La$_2$PdSe$_4$ (I$\bar{4}$2d, No. 122)
functional: r2SCAN+rVV10
formation energy: -1.54 eV per atom

MnZn$_2$P$_2$ (Fdd2, No. 43)
functional: r2SCAN+rVV10
largest atomic moment: 3.90 μB
magnetisation: 0.00 T
lead of parallel spins over the best other order: -185 meV per magnetic atom

Li$_5$CuAs$_2$ (Pmmn, No. 59)
functional: HSE
calculated least direct gap: 1.46 eV

spinel CoFe2O4 (Fd-3m), u: 3.3, double counting: following, kelvin: 600
functional: PBEsol+DMFT at 600 K with U = 3.3 eV, paramagnetic
paramagnet's gap by DMFT: 1.8 eV
paramagnet's largest lasting local moment along one axis by DMFT: 4.6 μB
largest instantaneous local moment along one axis by DMFT: 4.65 μB

CsCo$_2$O$_4$ (I$\bar{4}$, No. 82)
functional: HSE
volume: 19.4 Å³ per atom

ordered EuMg$_{0.5}$Zn$_{0.5}$ (Fm$\bar{3}$m, No. 225)
functional: GGA-PBE
bulk modulus: 27 GPa

NaB$_3$O$_5$ (P2$_1$, No. 4)
functional: r²SCAN
density: 2.54 g/cm³
cohesive energy: 6.28 eV/atom
experimental value: (Na2O)0.25(B2O3)0.75 (alloy, amorphous): density 2.266 g/cm³ (annealed glass, batch composition, Archimedes in kerosene)

CuP$_2$ (P2$_1$/c, No. 14)
functional: HSE
calculated least direct gap: 1.72 eV
density: 4.17 g/cm³
experimental value: density 4.2 g/cm³ (CuP2 type, 298 K)

BeMoO$_4$ (F$\bar{4}$3m, No. 216)
functional: r²SCAN
shear modulus: 29.2 GPa
Young's modulus: 79 GPa

SrCu$_2$ThS$_4$ (Pc, No. 7)
functional: r²SCAN
volume: 20.5 Å³ per atom

AsOCl$_3$ (P2$_1$/m, No. 11)
functional: rev-vdW-DF2
formation energy: -0.72 eV per atom

K$_2$CuO$_2$ (Cmmm, No. 65)
functional: r2SCAN+rVV10
magnetic moment: 0.00 μB per atom

Os2SbO6 (P-31m)
functional: r2SCAN+rVV10
volume: 10.9 Å³ per atom

FeVO(PO$_4$) (C2/c, No. 15)
functional: PBE+U
density: 3.90 g/cm³

Al(OH)2F·H2O (Cmc21)
functional: r2SCAN+rVV10
density: 2.37 g/cm³
cohesive energy: 4.41 eV/atom

Ba$_3$P$_{14}$ (C2, No. 5)
functional: r2SCAN+rVV10
magnetic moment: 0.00 μB per atom

CdZnSiTe$_4$ (I$\bar{4}$, No. 82)
functional: HSE
calculated least direct gap: 1.67 eV

AcHCl$_2$ (P6$_3$/mmc, No. 194)
functional: DD-r2SCANH with spin-orbit coupling
calculated band gap: 7.43 eV

Cs$_2$VAsO$_5$ (Pma2, No. 28)
functional: G₀W₀@HSE06
least direct gap by G0W0 from HSE06: 4.49 eV
excess of the least direct gap over the band gap by G0W0 from HSE06: 0.00 eV

PtBe4Al (F-43m)
functional: r²SCAN
volume: 9.9 Å³ per atom

LiOH·H2O (C2/m)
functional: optB86b-vdW
density: 1.53 g/cm³
energy above competing phases: -21 meV/atom
experimental value: density 1.51 g/cm³ (monoclinic)

LiRaSeF (P4/nmm, No. 129)
functional: HSE
formation energy: -2.55 eV per atom

Ca$_2$ZnBi$_2$ (Pmma, No. 51)
functional: r²SCAN
density: 6.29 g/cm³
energy above competing phases: 32 meV/atom
cohesive energy: 2.80 eV/atom
states at Fermi level: 0.081 per eV per atom

RhAsS (P2$_1$3, No. 198)
functional: r²SCAN
density: 7.12 g/cm³
energy above competing phases: 7 meV/atom
cohesive energy: 4.49 eV/atom
experimental value: RhAsS (pyrite type, Pa-3): density 7.22 g/cm³ (298 K, X-ray density)

CrHfF$_6$ (I4/mmm, No. 139)
functional: r2SCAN+U+rVV10
formation energy: -3.50 eV per atom

Ra$_2$NdBiO$_6$ (C2/m, No. 12)
functional: r2SCAN+rVV10
formation energy: -2.61 eV per atom

HoAgSe2 (I-42d)
functional: r²SCAN
density: 5.95 g/cm³
energy above competing phases: 198 meV/atom
experimental value: HoAgSe2 (tetragonal, AgYbS2 type, I41md): density 7.42 g/cm³ (X-ray)

CoAlO$_3$ (R3c, No. 161)
functional: r²SCAN
energy above competing phases: 12 meV/atom

CaLu$_2$HfO$_6$ (Pc, No. 7)
functional: r2SCANh
volume: 12.8 Å³ per atom

CaBr2F8 (P4/mcc)
functional: r²SCAN
magnetic moment: 0.00 μB per atom

Gd$_4$N$_2$S$_3$ (Pnnm, No. 58)
functional: GGA-PBE
density: 6.59 g/cm³
energy above competing phases: 25 meV/atom
cohesive energy: 5.73 eV/atom

ScFeCo (Imma, No. 74)
functional: r²SCAN
density: 6.20 g/cm³
energy above competing phases: -8 meV/atom
cohesive energy: 4.75 eV/atom
states at Fermi level: 0.50 per eV per atom